Simulation summary

compound, case, theory, remark, "mean Bader charge of the cations in cation layer 1, counted inward from the surface and averaged over the two faces [e]", "mean Bader charge of the cations in cation layer 2, counted inward from the surface and averaged over the two faces [e]", "mean Bader charge of the cations in cation layer 3, counted inward from the surface and averaged over the two faces [e]"
unsupported (110) thin film of polar orthorhombic HfO2 (space group Pmn21) with a thickness of 5 metal-atom layers, "clean surfaces, biaxial strain ε = -3%, indices of the 3.4 × 5.1 × 3.8 Å bulk cell", r2SCAN+rVV10, not checked against measurements, 2.64, 2.66, 2.66